compound & space group & system & theory & Ti–Ti distance in the lowest-energy configuration found [Å] \\
\hline
cubic aluminum (Al) & Fm$\bar{3}$m, cubic & substitutional Ti-Ti pair on Al sites, supercell with 108 lattice sites & r2SCAN & 3.85 \\